First-principles data

r²SCAN gives NdPd2As2 [I4/mmm] a Nd 5d PDOS per atom integrated over occupied states of 2.1, an occupied Nd 5d band center relative to the Fermi level of -2.87 eV, a Pd 4d PDOS per atom integrated over occupied states of 9.3, an occupied Pd 4d band center relative to the Fermi level of -3.49 eV, an As 4s PDOS per atom integrated over occupied states of 1.6 and an occupied As 4s band center relative to the Fermi level of -12.05 eV.